Simulation summary

crystal & functional & remark & distance to the nearest Au atom (at its lowest site) [Å] & height above the clean surface's outermost atom (at its lowest site) [Å] & Bader charge (at its lowest site) [e] & magnitude of its Hirshfeld spin moment (at its lowest site) [μB] \\
\hline
single Ti atom adsorbed on Au(111) at a biaxial strain of −3% & r2SCAN+rVV10 & the adatom is metastable, as it's lower once it enters or rearranges the surface & 2.57 & 1.93 & 1.25 & 1.81 \\